| Formula | Symmetry | Theory | Remark | ΔE (vs. Pnnm phase) [meV atom⁻¹] |
|---|---|---|---|---|
| CN | P-6m2 | TPSS | doubtful: it includes the strain energy of another functional's geometry | 2831 |